DFT results

Within LDA, ordered InAs₀.₇₅P₀.₂₅ [#215] (remark: doubtful: it includes the strain energy of another functional's geometry) is found to have an energy of mixing from InP and InAs in the F-43m structure of 4.322 meV/atom.